BaTa3GaN [P4/nmm] by r2SCAN → theoretical density 9.44 g/cm^3, energy relative to the most stable decomposition products 238 meV per atom, E_coh 6.03 eV atom⁻¹, density of states at the Fermi energy 0.79 per eV per atom
YMnSiO5 [C2/c] by r2SCAN → theoretical density 4.63 g/cm^3, E_coh 6.32 eV atom⁻¹
LaFeO3 (lanthanum ferrite) [Cmcm] by r2SCAN → theoretical density 5.29 g/cm^3, energy relative to the most stable decomposition products 59 meV per atom, E_coh 6.15 eV atom⁻¹ [measured: LaFeO3 (orthorhombic, Pnma): density = 6.63 g/cm³]
ScV4Pt5 [P4/m] by PBEsol → theoretical density 14.14 g/cm^3, energy relative to the most stable decomposition products 73 meV per atom, density of states at the Fermi energy 1.09 per eV per atom
NiTi2N3 [C2/m] by r2SCAN → theoretical density 5.07 g/cm^3, energy relative to the most stable decomposition products 106 meV per atom, E_coh 5.95 eV atom⁻¹
TiMoO4F2 [Pc] by r2SCAN+rVV10 → theoretical density 4.05 g/cm^3, energy relative to the most stable decomposition products 12 meV per atom, E_coh 5.84 eV atom⁻¹
GeSiTe3 [P-31m], spin polarization neglected by r2SCAN+rVV10 → theoretical density 5.54 g/cm^3, E_coh 3.34 eV atom⁻¹, density of states at the Fermi energy 0.462 per eV per atom
SnSe2 [Ibam], no spin by r2SCAN+rVV10 → theoretical density 4.70 g/cm^3, E_coh 3.29 eV atom⁻¹ [measured: SnSe2 (P-3m1): cohesive energy = 3.03 eV per atom (heats of formation); SnSe2 (trigonal, P-3m1): density = 6.01 g/cm³]